Simulation summary

Task: estimate the DFT (PBEsol) result for WReS₂Se₂ [P6̄m2, hexagonal].
Answer: DOS near EF (about ±0.2 eV) 0.364 states/eV per atom

Q: What does DFT (r2SCAN) give for Sc₂In₂Al₃N₇ [R3m, rhombohedral]?
A: The unit-cell parameter a is 3.084 angstrom, the c is 53.18 angstrom, the crystal density is 5.669 g/cc, the mean nearest-neighbour distance is 2.156 angstrom, the shortest N–X distance (X in the first shell) is 2.091 angstrom and the maximum first-shell N–neighbour separation r_max is 2.295 angstrom.